DFT results

Compound, Space group, Case, Theory, Remark, Result
GeTiO3, Pm-3m, -, PBEsol, doubtful, hole mass (harmonic mean over directions) 1.438 m_e
CrMoO₆, No. 11, -, r²SCAN, -, hole mass (harmonic mean over directions) 2.085 m_e
zeta-Nb₂O₅, -, +1% axial strain in the [010] direction, PBE, -, "hole mass (harmonic mean over directions) 2.753 m_e; energy relative to the unstrained cell 0.481 meV/atom; uniaxial stress, positive in tension 1.443 GPa"
LuGaYN₃, No. 44, at p = 6 GPa, PBE, -, hole mass (harmonic mean over directions) 0.472 m_e